{"formula": "In2Cu3SnSb3", "sg": "#8", "case": "under uniaxial strain of -1.5% in the [010] direction", "xc": "r2SCAN", "remark": "doubtful", "average DOS within approximately ±0.2 eV of the Fermi level [states/eV per atom]": 0.441}
{"formula": "tetramanganese nitride (Mn4N)", "sg": "#221", "xc": "PBEsol", "remark": "doubtful", "average DOS within approximately ±0.2 eV of the Fermi level [states/eV per atom]": 0.963, "spin polarisation near the Fermi level [%]": 59.19, "maximum local spin moment [μB]": 3.048, "magnetocrystalline anisotropy K per atom (K > 0 for an easy axis) [meV atom⁻¹]": 0.000, "MCA energy density (+ easy axis, − easy plane) [MJ/m³]": 0.000, "mL (most magnetic element) [μB]": 0.022, "experiment": "ordered moment 0.9 μB (for Mn, face-centre site); Mn4N (Pm-3m): magnetic anisotropy constant 0.22 MJ/m³ (uniaxial Ku, epitaxial (100) film on MgO(001) or SrTiO3(001), c/a 0.99, molecular beam epitaxy film)"}
{"formula": "TiSnTaS6", "sg": "#146", "xc": "optB88-vdW", "average DOS within approximately ±0.2 eV of the Fermi level [states/eV per atom]": 0.207}
{"formula": "CaCuZn2Se4", "sg": "#121", "case": "+2.4% [110] uniaxial strain, lateral dimensions fixed", "xc": "PBEsol", "remark": "doubtful: the average over energy may be far from the value at the Fermi level itself, and can even change the other way", "average DOS within approximately ±0.2 eV of the Fermi level [states/eV per atom]": 0.951}